Computed values

crystal & case & functional & remark & density of atomic contacts across the interface between film-side Al and electrode-side Ni [per nm²] & minimum d(Al–Ni) across the interface (film Al, electrode Ni) [Å] & mean separation of film Al and electrode Ni atoms in contact across the interface [Å] \\
\hline
short-circuited NiAl(001)/AlN(0001)/NiAl(001) capacitor with a wurtzite film and Ni-terminated electrodes & 8 cation planes thick, CsCl-type NiAl strained to fit the film, abrupt single-domain model, at the interface that the polarization points toward & r²SCAN+rVV10 & not checked against measurements; the electrode is strained by up to 6.0% & 30.9 & 2.46 & 2.62 \\